Computed values

We ran r2SCAN on NiAuAg3In [P-6m2, No. 187] and found that its volume per atom is 17.0 Å³/atom.